Computed values

(11-20)-oriented Co$_2$NiCu surface (P3m1), thickness t = 4.9 Å
functional: DFT-PBEsol
density of states within about 0.2 eV of the Fermi energy: 1.046 states/eV per atom
spin polarization near the Fermi level: -70.71 %
highest spin magnetic moment among all atomic sites: 1.924 Bohr magnetons

CaRuCuSi$_2$, (100)-oriented slab, approximately 8 Å thick
functional: MGGAC
density of states within about 0.2 eV of the Fermi energy: 0.555 states/eV per atom

ZrMnGe2 (P4/nmm)
functional: HISS
density of states within about 0.2 eV of the Fermi energy: 0.297 states/eV per atom
spin polarization near the Fermi level: 10.03 %
highest spin magnetic moment among all atomic sites: 4.046 Bohr magnetons

V2Fe3Al, (101) film, about 11 Å thick ({310} on the underlying cubic axes), with Co for the outermost Fe
functional: DFT (r2SCAN)
remark: doubtful
density of states within about 0.2 eV of the Fermi energy: 0.647 states/eV per atom
spin polarization near the Fermi level: 18.72 %
highest spin magnetic moment among all atomic sites: 2.692 Bohr magnetons

(11-20)-oriented Zr$_2$GaN surface (R3m), thickness t = 9.7 Å
functional: hybrid DFT (HSE06)
density of states within about 0.2 eV of the Fermi energy: 0.450 states/eV per atom

(001)-oriented Ir$_2$Ni surface (I4/mmm), thickness t = 10.8 Å
functional: DFT-PBEsol
density of states within about 0.2 eV of the Fermi energy: 1.583 states/eV per atom

SmCu2In (Fm-3m), (110) surface, 4.7 Å film
functional: BEEF-vdW
remark: not the ground state
density of states within about 0.2 eV of the Fermi energy: 2.324 states/eV per atom
spin polarization near the Fermi level: 71.18 %

(100)-oriented LuFe$_2$Si$_2$ surface (I4/mmm), thickness t = 3.9 Å
functional: DFT (r2SCAN)
density of states within about 0.2 eV of the Fermi energy: 0.514 states/eV per atom
spin polarization near the Fermi level: -6.88 %
highest spin magnetic moment among all atomic sites: 2.434 Bohr magnetons

(11-20)-oriented LaScNi$_2$Si$_2$ surface (P-3m1), thickness t = 6.2 Å
functional: EV93
density of states within about 0.2 eV of the Fermi energy: 0.839 states/eV per atom

(10-10)-oriented Y$_3$NiSn$_5$ surface (P-62m), thickness t = 6.6 Å
functional: hybrid DFT (HSE06)
density of states within about 0.2 eV of the Fermi energy: 0.341 states/eV per atom

(010)-oriented CaMgPd surface (Pnma), thickness t = 8.6 Å
functional: DFT-PBEsol
remark: doubtful
density of states within about 0.2 eV of the Fermi energy: 0.482 states/eV per atom

Fe$_2$Ni$_3$Cu (P4/mmm)
functional: r2SCAN+rVV10
density of states within about 0.2 eV of the Fermi energy: 0.647 states/eV per atom
spin polarization near the Fermi level: -58.15 %
highest spin magnetic moment among all atomic sites: 2.969 Bohr magnetons

(110)-oriented MgHfNiCu surface (F-43m), thickness t = 6.6 Å
functional: SG4
density of states within about 0.2 eV of the Fermi energy: 0.606 states/eV per atom

(101)-oriented ScNi$_2$Cu$_4$ surface (I4/mmm), thickness t = 3.7 Å
functional: DFT (r2SCAN)
density of states within about 0.2 eV of the Fermi energy: 0.555 states/eV per atom

(11-20)-oriented Ti$_2$VC surface (P6$_3$/mmc), thickness t = 7.3 Å
functional: hybrid DFT (HSE06)
density of states within about 0.2 eV of the Fermi energy: 0.394 states/eV per atom

(010)-oriented V$_5$Cu surface (Cmmm), thickness t = 6.0 Å
functional: DFT-PBEsol
density of states within about 0.2 eV of the Fermi energy: 1.881 states/eV per atom